Simulation summary

Q: What does GGA-PBEsol give for RbLi₂YCl₆ (R3̄, rhombohedral) (+5.4% shear deformation between [0001] and [11̄00]) (remark: without LO-TO splitting)?
A: The maximum zone-center phonon frequency (no LO-TO splitting) is 323 cm-1.

Task: estimate the LDA result for SbBN₂ (P4̄m2, tetragonal) (remark: doubtful: it relaxed to a cell whose proportions differ from the given one's by over 8%).
Answer: density of states within about 0.2 eV of the Fermi energy 0.508 states/eV per atom and mean Fermi velocity ⟨v_F⟩ 4.159 10⁵ m/s

Task: estimate the GGA-PBEsol result for GaAlAsSb (P3m1) (-2.4% biaxial strain in the (0001) plane).
Answer: strain-induced change in total energy 14.31 meV/atom and mean in-plane normal stress in the tension-positive convention -3.678 GPa

Task: estimate the r²SCAN result for CoCd₃O₄ (Pmmm, orthorhombic).
Answer: formation enthalpy -1.14 eV atom⁻¹

Q: What does r²SCAN give for HfTiGe₄ (Amm2, orthorhombic) (biaxially strained by +2.4% in the (001) plane, cell otherwise fixed) (remark: without LO-TO splitting)?
A: The maximum zone-center phonon frequency (no LO-TO splitting) is 228 cm-1.

Q: What does TM give for Mo₂N (P6₃/mmc, hexagonal)?
A: The density of states within about 0.2 eV of the Fermi energy is 0.797 states/eV per atom.

Q: What does GGA-PBEsol give for Ca₄AlCo₃O₁₀ (Cm, monoclinic) (remark: doubtful: the cells may be in different spin or electronic states, so their differences needn't come from the stated change)?
A: The volume per atom is 11.3 Å³ per atom.

Q: What does GGA-PBEsol give for KLiPtF₆ (P312, trigonal)?
A: The formation enthalpy is -2.15 eV atom⁻¹.

Q: What does LDA give for In3AlN4 (R3m) (remark: doubtful: it includes the strain energy of another functional's geometry)?
A: The formation enthalpy is -0.49 eV atom⁻¹.

Task: estimate the SevenNet-l3i5 (machine-learned potential) result for Cu3O (P-31m) (at 3 GPa) (remark: doubtful: it relaxed to a cell whose proportions differ from the given one's by over 8%; without LO-TO splitting).
Answer: maximum zone-center phonon frequency (no LO-TO splitting) 378 cm-1

Task: estimate the HSE result for NaMgP (F4̄3m, cubic) (in the NaMgAs lattice).
Answer: computed band-gap energy 1.94 eV

Task: estimate the LDA result for Y2AuCu (P4/mmm).
Answer: density of states within about 0.2 eV of the Fermi energy 0.594 states/eV per atom and mean Fermi velocity ⟨v_F⟩ 5.394 10⁵ m/s

Task: estimate the r²SCAN result for Ti5Fe (P4/mmm).
Answer: min. optical phonon freq. at Γ (imag. as negative) 98.67 cm-1

Task: estimate the GGA-PBEsol result for ScGaAl₂N₄ (Pmm2, orthorhombic) (remark: doubtful).
Answer: m_h* (harmonic average over directions) 0.899 m_e

Q: What does PET-OMat-S (machine-learned potential) give for Sc₂InGaN₄ (P2/m, monoclinic)?
A: The volume per atom is 11.5 Å³ per atom.

Q: What does GGA-PBEsol give for VPd₂Au (P4/mmm, tetragonal)?
A: The formation enthalpy is -0.22 eV atom⁻¹.

Q: What does PET-OMat-S (machine-learned potential) give for CaCu₂P (I4̄m2, tetragonal) (remark: without LO-TO splitting)?
A: The maximum zone-center phonon frequency (no LO-TO splitting) is 347 cm-1.

Task: estimate the HSE result for V4MoC4 (I4/m).
Answer: formation enthalpy -0.58 eV atom⁻¹

Q: What does r²SCAN give for Rb₄AuCl₃ (Cmmm, orthorhombic) (in the Rb₄AuBr₃ lattice)?
A: The ⟨d_NN⟩ is 3.435 Å and the average distance from the Cl site to its 6 nearest neighbors is 3.447 Å.

Task: estimate the vdW-DF2 result for InAlSe₃ (Cc, monoclinic).
Answer: volume per atom 30.6 Å³ per atom

Task: estimate the HSE result for BaTiMnAs₂O (Pmmm, orthorhombic).
Answer: magnetic moment 0.79 Bohr magnetons per atom

Task: estimate the MACE-MPA-0 (machine-learned potential) result for KNaIn₂Br₄ (P2/m, monoclinic).
Answer: formation enthalpy -1.28 eV atom⁻¹

Q: What does LDA give for TaSn₃S₅Te₂Se (Pm, monoclinic)?
A: The density of states within about 0.4 eV of the Fermi energy is 0.242 states/eV per atom.

Q: What does GGA-PBEsol give for LiScRhAs (F4̄3m, cubic)?
A: The elastic modulus C44 is 82.26 GPa, the VRH Poisson's ratio is 0.311, the longitudinal sound velocity v_l (polycrystalline) is 5.470 km s⁻¹, the polycrystalline shear wave velocity is 2.865 km s⁻¹ and the Θ_D (elastic) is 392.0 K.

Q: What does SevenNet-0 (machine-learned potential) give for Na₅Al₂ (R3̄m, rhombohedral)?
A: The min. optical phonon freq. at Γ (imag. as negative) is 51.10 cm-1.

Q: What does GGA-PBEsol give for AcAgOTe (P4/nmm, tetragonal)?
A: The formation enthalpy is -1.92 eV atom⁻¹.

Q: What does r²SCAN give for Al₃InSi₂S₂ (C2, monoclinic)?
A: The direction-averaged optical dielectric constant is 9.040 and the long-wavelength refractive index n_∞ averaged over polarisation directions is 3.007.

Task: estimate the GGA-PBEsol result for BaMg₂O₃ (Immm, orthorhombic) (at 12 GPa).
Answer: static dielectric constant ε_0 13.1

Q: What does HISS give for Rb2AgAlCl6 (Fm-3m)?
A: The computed minimum direct band gap is 4.508 eV.

Experimentally, LaAlO3 (R-3c) has a band gap of 5.6 eV (perovskite).
Task: estimate the HISS result for rhombohedral LaAlO3 (R-3c).
Answer: computed minimum direct band gap 6.156 eV

Task: estimate the r²SCAN result for Hf₄Si₂CN (P3̄m1, trigonal).
Answer: formation enthalpy -1.02 eV atom⁻¹

Measurements on unstrained CaO (Fm-3m) find a band gap of 7.0 eV.
Q: What does PBEsol0 give for rocksalt CaO (Fm3̄m, cubic) (+2% biaxial strain parallel to (110))?
A: The computed band-gap energy is 5.89 eV.